Within r²SCAN+rVV10, a substitutional cobalt impurity at the tungsten site (CoW) in tungstenite (WS2) in P63/mmc, #194 (remark: this charge state isn't settled) is found to have a closest cobalt–sulfur distance, charge state +1 of 2.25 angstrom, a magnitude of the Co displacement from its lattice site for defect charge +1 of 0.24 angstrom, a closest cobalt–sulfur distance, charge state 0 of 2.25 angstrom, a magnitude of the Co displacement from its lattice site for defect charge 0 of 0.23 angstrom, a closest cobalt–sulfur distance, charge state -1 of 2.18 angstrom and a magnitude of the Co displacement from its lattice site for defect charge -1 of 0.56 angstrom.

Co on Mo's site in 3R-MoS2 in R3m was studied in hybrid DFT (HSE06), where its closest cobalt–sulfur distance, charge state 0 equals 2.41 angstrom, its magnitude of the Co displacement from its lattice site for defect charge 0 equals 0.08 angstrom, its closest cobalt–sulfur distance, charge state -1 equals 2.40 angstrom, its magnitude of the Co displacement from its lattice site for defect charge -1 equals 0.05 angstrom, its closest cobalt–sulfur distance, charge state -2 equals 2.40 angstrom and its magnitude of the Co displacement from its lattice site for defect charge -2 equals 0.02 angstrom.